{"formula": "atomic chlorine on the aluminum-terminated (100) facet of the CuAl₂ θ phase (one adatom per cell)", "case": "cleavage plane chosen to leave the surface layer 1.09 Å above the adjacent (Al) layer, 115 Å² in-plane cell", "xc": "DFT-r2SCAN", "remark": "the bare face reconstructs in this cell", "avg. Al-Cl bond length, deposit–substrate [Å]": 2.14}
{"formula": "(110)-oriented PtAl₂ (calcium fluoride structure) with adsorbed chlorine at one atom per surface cell", "case": "surface cell area 148 Å²", "xc": "DFT-r2SCAN", "avg. Al-Cl bond length, deposit–substrate [Å]": 2.33}